DFT results

crystal  system  method  e²qQ/h for ⁶⁹Ga [MHz]  spin density integrated over the atom's Voronoi cell [electrons]
GaN  N self-interstitial, charge 0, spin 1/2, about Cs symmetry, nucleus: Ga with 4 N at 1.90 to 1.93 Å, 1.9 Å from the atom with the most spin  r²SCAN on HSE06 geometries  13.2  0.003